First-principles data

When the (01-18) surface of CuOsO3 (copper osmium oxide) (space group No. 167) is calculated with r2SCAN, the surface formation energy is 1.10 J m-2.

When the (21-30) surface of MnFeB (manganese iron boride) (space group No. 186) (nonmagnetic calculation) is calculated with PBEsol, the surface formation energy is 3.57 J m-2.